Calculated properties

Nb on Hf's site near the interface of monoclinic HfO2(001) on amorphous SiO2, 1.0 Å from interface 2 on the m-HfO2 side, 7-fold O-coordinated site; HISS (remark: one site in one model; the same calculation in HSE06 missed its lab check); transition level above valence band of monoclinic HfO2 (+1/0) 4.53 eV; transition level above valence band of monoclinic HfO2 (0/-1) 5.73 eV